{"compound": "antipolar orthorhombic (Pbca) ZrO2 with Sr on 3.12% of the cation sites and compensating vacancies on 1.56% of the O sites", "system": "clamped to the polar phase's (001) plane at +2% biaxial strain, in its own lowest orientation, one quasi-random Zr31SrO63 cell", "method": "r2SCAN+rVV10", "mean net Bader charge of Sr [e]": 1.61, "mean net Bader charge of Zr [e]": 2.68, "mean net Bader charge of O [e]": -1.35}